Calculated properties

Calculations on C7H4NO4Rh in P21/c with r²SCAN+rVV10 yield a C 2p orbital occupancy per atom of 2.5, a VBM-referenced center of mass of the occupied C 2p partial DOS of -6.25 eV, an O 2p orbital occupancy per atom of 4.5 and a VBM-referenced center of mass of the occupied O 2p partial DOS of -6.14 eV.

With r²SCAN+U, we obtain for LiVHP3O10 in P2/c an O 2p orbital occupancy per atom of 4.9 and a VBM-referenced center of mass of the occupied O 2p partial DOS of -4.63 eV.

Calculations on LaPd2GeSi in I4mm with DFT-r2SCAN yield a La 5d orbital occupancy per atom of 2.1, a centroid of the occupied La 5d PDOS (EF = 0) of -2.48 eV, a La 4f orbital occupancy per atom of 0.2, a centroid of the occupied La 4f PDOS (EF = 0) of -2.19 eV, a Pd 4d orbital occupancy per atom of 9.2 and a centroid of the occupied Pd 4d PDOS (EF = 0) of -3.49 eV.

Calculations on Mg6IrBi2 in Immm with r²SCAN+rVV10 yield an Ir 5d orbital occupancy per atom of 9.0, a centroid of the occupied Ir 5d PDOS (EF = 0) of -1.97 eV, a Bi 6s orbital occupancy per atom of 1.9, a centroid of the occupied Bi 6s PDOS (EF = 0) of -11.18 eV, a Bi 6p orbital occupancy per atom of 4.8 and a centroid of the occupied Bi 6p PDOS (EF = 0) of -2.66 eV.

With r²SCAN+U, we obtain for KMnCl3·2H2O in P-1 a H 1s orbital occupancy per atom of 0.4, a VBM-referenced center of mass of the occupied H 1s partial DOS of -7.88 eV, a Cl 3p orbital occupancy per atom of 5.7 and a VBM-referenced center of mass of the occupied Cl 3p partial DOS of -2.05 eV.

Calculations on Ag2SnF8 in C2/m with DFT-r2SCAN yield a F 2p orbital occupancy per atom of 5.6 and a VBM-referenced center of mass of the occupied F 2p partial DOS of -3.19 eV.

With DFT-r2SCAN, we obtain for ordered Ba0.5Ca0.5Ag2 in P6/mmm a Ba 5p orbital occupancy per atom of 6.0, a centroid of the occupied Ba 5p PDOS (EF = 0) of -14.25 eV, an Ag 4d orbital occupancy per atom of 9.9 and a centroid of the occupied Ag 4d PDOS (EF = 0) of -4.92 eV.

With DFT-r2SCAN, we obtain for Y2RuAlC in P4/mmm an Y 4d orbital occupancy per atom of 2.1, a centroid of the occupied Y 4d PDOS (EF = 0) of -2.56 eV, a Ru 4d orbital occupancy per atom of 7.0, a centroid of the occupied Ru 4d PDOS (EF = 0) of -2.66 eV, an Al 3p orbital occupancy per atom of 2.2 and a centroid of the occupied Al 3p PDOS (EF = 0) of -2.10 eV.

Calculations on Cs2TeO4 in Pnma with DFT-r2SCAN yield an O 2p orbital occupancy per atom of 5.0 and a VBM-referenced center of mass of the occupied O 2p partial DOS of -1.09 eV.

With r²SCAN+rVV10, we obtain for AgAuSn2Te4 in P2/m an Ag 4d orbital occupancy per atom of 9.9, a centroid of the occupied Ag 4d PDOS (EF = 0) of -4.41 eV, an Au 5d orbital occupancy per atom of 9.7, a centroid of the occupied Au 5d PDOS (EF = 0) of -4.11 eV, a Sn 5s orbital occupancy per atom of 1.7 and a centroid of the occupied Sn 5s PDOS (EF = 0) of -6.69 eV.

Calculations on BaMgIrIn2 in P4/mmm with DFT-r2SCAN yield an In 5p orbital occupancy per atom of 2.5 and a centroid of the occupied In 5p PDOS (EF = 0) of -2.55 eV.

With r²SCAN+U, we obtain for Co3B7O13I in R3c an I 5p orbital occupancy per atom of 5.5 and a VBM-referenced center of mass of the occupied I 5p partial DOS of -1.41 eV.

Calculations on TlPdPu2S4 in Cmcm with DFT-r2SCAN yield a Tl 6s orbital occupancy per atom of 1.9, a centroid of the occupied Tl 6s PDOS (EF = 0) of -4.70 eV, a Tl 6p orbital occupancy per atom of 0.8, a Pd 4d orbital occupancy per atom of 9.1, a centroid of the occupied Pd 4d PDOS (EF = 0) of -2.61 eV and a Pu 6d orbital occupancy per atom of 2.1.

Calculations on Ca4PtAg in P4/mmm with DFT-r2SCAN yield a Pt 5d orbital occupancy per atom of 9.6, a centroid of the occupied Pt 5d PDOS (EF = 0) of -3.18 eV, an Ag 4d orbital occupancy per atom of 9.9 and a centroid of the occupied Ag 4d PDOS (EF = 0) of -5.39 eV.

With DFT-r2SCAN, we obtain for Cs2PdPoO6 in P-3m1 a Cs 5p orbital occupancy per atom of 6.0, a VBM-referenced center of mass of the occupied Cs 5p partial DOS of -6.19 eV, a Pd 4d orbital occupancy per atom of 7.9, a VBM-referenced center of mass of the occupied Pd 4d partial DOS of -3.34 eV, a Po 6p orbital occupancy per atom of 1.4 and a VBM-referenced center of mass of the occupied Po 6p partial DOS of -4.13 eV.

Calculations on AgPdZr2F11 in C2/m with DFT-r2SCAN yield a F 2p orbital occupancy per atom of 5.6 and a VBM-referenced center of mass of the occupied F 2p partial DOS of -4.66 eV.

With r²SCAN+rVV10, we obtain for BiSn4Te5 in I4/m a Bi 6s orbital occupancy per atom of 2.0, a centroid of the occupied Bi 6s PDOS (EF = 0) of -11.55 eV, a Bi 6p orbital occupancy per atom of 2.8, a centroid of the occupied Bi 6p PDOS (EF = 0) of -3.73 eV, a Sn 5s orbital occupancy per atom of 1.9 and a centroid of the occupied Sn 5s PDOS (EF = 0) of -6.94 eV.

Calculations on Cs8Au4HCl3 in R-3m with r²SCAN+rVV10 yield a Cs 5p orbital occupancy per atom of 6.0, a VBM-referenced center of mass of the occupied Cs 5p partial DOS of -8.22 eV, an Au 5d orbital occupancy per atom of 10, a VBM-referenced center of mass of the occupied Au 5d partial DOS of -1.97 eV, a H 1s orbital occupancy per atom of 1.6 and a VBM-referenced center of mass of the occupied H 1s partial DOS of -0.24 eV.

With DFT-r2SCAN, we obtain for SrMgCuSn2 in I-4m2 a Cu 3d orbital occupancy per atom of 9.8, a centroid of the occupied Cu 3d PDOS (EF = 0) of -2.83 eV, a Sn 5s orbital occupancy per atom of 1.6, a centroid of the occupied Sn 5s PDOS (EF = 0) of -7.63 eV, a Sn 5p orbital occupancy per atom of 3.8 and a centroid of the occupied Sn 5p PDOS (EF = 0) of -2.39 eV.

With DFT-r2SCAN, we obtain for La2CoSn4 in Amm2 a Sn 5s orbital occupancy per atom of 1.4, a centroid of the occupied Sn 5s PDOS (EF = 0) of -7.31 eV, a Sn 5p orbital occupancy per atom of 2.7 and a centroid of the occupied Sn 5p PDOS (EF = 0) of -2.36 eV.

Calculations on HgI2Cl8 in C2/c with r²SCAN+rVV10 yield a Hg 5d orbital occupancy per atom of 9.9, a VBM-referenced center of mass of the occupied Hg 5d partial DOS of -5.56 eV, an I 5p orbital occupancy per atom of 4.0, a Cl 3p orbital occupancy per atom of 5.4 and a VBM-referenced center of mass of the occupied Cl 3p partial DOS of -2.00 eV.

With DFT-r2SCAN, we obtain for NbCuZn11 in C2/m a Nb 4d orbital occupancy per atom of 5.1, a centroid of the occupied Nb 4d PDOS (EF = 0) of -1.74 eV, a Cu 3d orbital occupancy per atom of 9.8, a centroid of the occupied Cu 3d PDOS (EF = 0) of -3.70 eV, a Zn 3d orbital occupancy per atom of 10 and a centroid of the occupied Zn 3d PDOS (EF = 0) of -7.92 eV.

Calculations on Ti3Ir2Ga3 in P-62m with DFT-r2SCAN yield a Ga 4p orbital occupancy per atom of 2.3 and a centroid of the occupied Ga 4p PDOS (EF = 0) of -3.40 eV.

With DFT-r2SCAN, we obtain for Ag7BiSe6 in R3 an Ag 4d orbital occupancy per atom of 9.8, a centroid of the occupied Ag 4d PDOS (EF = 0) of -3.75 eV, a Bi 6s orbital occupancy per atom of 1.9, a centroid of the occupied Bi 6s PDOS (EF = 0) of -10.62 eV, a Bi 6p orbital occupancy per atom of 2.3 and a Se 4p orbital occupancy per atom of 4.7.